First-principles data

α-cristobalite SiO₂(101) with 4.9 Q³ silanols/nm², Y atom (in C12H14Y; bonded to 10 C, and to 2 O of the surface) of the adsorbed product of the step O-H* + Y(MeCp)3 → O-Y(MeCp)2* + MeCpH, surface coverage 0.61 nm⁻² by HSE06 ΔSCF on r2SCAN+rVV10 geometries (remark: not checked against measurements; the product may have lower forms; less sure for a transition metal in a compound) => core-level Y 3d5/2 binding-energy shift (relative to Y bonded to 15 C in gaseous Y(MeCp)3) -0.10 eV
hydroxylated bixbyite Y2O3(111), with 3.1 bridging OH per nm², surface Y atom (bonded to 6 O, and to O of the adsorbate; 1.5 Å below the adsorbate-free surface's top heavy atom) beside reacted acetic acid (split into C2H3O2 (on Y) and H (on O)), coverage 0.52 per nm² by r2SCAN ΔSCF on r2SCAN+rVV10 geometries (remark: its lab check passed, but had no case like this; other products may be lower; less sure for a transition metal in a compound) => Y 3d5/2 binding energy shift relative to the substrate peak 0.50 eV, Y 3d5/2 initial-state shift vs. the substrate line 0.50 eV, Y 3d5/2 final-state shift vs. the substrate line 0.00 eV